formula, symmetry, theory, remark, volume [Å³/atom]
Hf3Ru3Ge2Si, P-62m, MACE-MPA-0 (machine-learned potential), -, 16.1
Mn₂Fe₄CoNi₂Pd₃, "Pmm2, #25", GGA-PBEsol, -, 12.4
Nb3WPt2Al6, R3m, GGA-PBEsol, -, 15.2
SrMgO₂, "P3₁21, #152", HSEsol, -, 14.9
Sr₂Sn₃O₈, "C2/m, #12", MACE-MPA-0 (machine-learned potential), -, 15.4
GeSi4, I41/amd, r2SCAN meta-GGA, -, 20.6
FeIrMnAl, "F4̄3m, #216", MACE-MPA-0 (machine-learned potential), -, 13.4
Sr₂Pd₃AuSnGe₃, "Cm, #8", GGA-PBEsol, -, 20.5
Pb₄SnS₃Se₂, "Cm, #8", HSE06 hybrid DFT, -, 27.5
BiSbSe2Te, R3m, PET-OMat-S+D3(BJ) (machine-learned potential), -, 29.2
NiCuAl4, P-3m1, EAM (force field), doubtful: it relaxed to a cell whose proportions differ from the given one's by over 8%, 15.0
SrPdZn, Pnma, r2SCAN+D3(BJ), -, 21.7
Mg₂ZnS₂Se, "Cmc2₁, #36", r2SCAN+D4, -, 22.5
Ti₄Rh₂Pt₂CuAg₃Al₄, "I4̄2m, #121", GGA-PBEsol, -, 14.9
Zr₅TaRu₈Al₂, "P2/m, #10", PET-OMat-S (machine-learned potential), -, 16.3
Ba₃Os₂RuRh₃P₆, "F222, #22", HSEsol, -, 19.3
Mg2Cd4TeSe5, P1, HSE06 hybrid DFT, -, 29.1
Mg₄CeNdSi₄, "I4/mmm, #139", SOGGA, -, 20.0
Sr2PdIn2, C2/m, PET-MAD-S 1.6 (machine-learned potential), -, 29.7
Ta₅WSn₂, "P4̄m2, #115", r2SCAN meta-GGA, -, 18.2
Ag₂RhAu, "Cmmm, #65", PET-OMat-S (machine-learned potential), -, 16.8
SrCaAu₂Sn₂, "P3̄m1, #164", PET-OMat-S (machine-learned potential), -, 26.0
Ta₂Mo, "P3̄m1, #164", r2SCAN meta-GGA, -, 17.1
Cd₃ZnSSe₃, "Amm2, #38", BEEF-vdW, -, 27.8